DFT results

HgZn3S4 [P3m1, no. 156], +2% biaxial strain in the (10-10) plane by DFT (PBEsol) → strain energy per atom 5.934 meV atom⁻¹, mean in-plane normal stress in the tension-positive convention 2.398 GPa